Computed values

formula; space group; method; magnetic moment [μB/atom]
La3AlO6; Cmc21; r2SCAN; 0.0